Within r²SCAN+rVV10, the reaction Si-CH3 + HCl → Si-Cl + CH4 of one molecule with one Si-CH3 bond in organosilicate glass (SiCOH) with CH3/Si = 2/3 (Si₂₇C₁₈O₄₅H₅₄ model) (at one 1.83 Å bond picked for a low transition state, with the attacked Si bonded to 3 O and 1 C, and the leaving C to 3 H and 1 Si at angles of 111°, 111° and 111° to the bond) (remark: this method missed its lab check on reaction energies; the glass is a bond-switching model) is found to have a G(products) − G(reactants) at 25 °C with the by-product in the gas phase and each gas at 1 bar of -0.84 eV, a G(products) − G(reactants) at 400 °C with the by-product in the gas phase and each gas at 1 bar of -0.77 eV and a G(products) − G(reactants) at 900 °C with the by-product in the gas phase and each gas at 1 bar of -0.64 eV.
Within r²SCAN+rVV10, the reaction Si-C + HBr → Si-Br + H-C of one molecule with one Si-C bond in hydrogenated amorphous silicon carbonitride (SiCN:H) with 39% H (modelled as Si36N22C28H54) (at one 1.91 Å bond picked as typical, with the attacked Si bonded to 1 N and 3 C, and the leaving C to 4 Si at angles of 99°, 102° and 108° to the bond) (remark: this method missed its lab check on reaction energies; the glass is a bond-switching model; the molecule splits at another bond first) is found to have a ΔGr (T = 25 °C, pi = 1 bar for every gas) of 0.98 eV, a ΔGr (T = 400 °C, pi = 1 bar for every gas) of 1.57 eV and a ΔGr (T = 900 °C, pi = 1 bar for every gas) of 2.33 eV.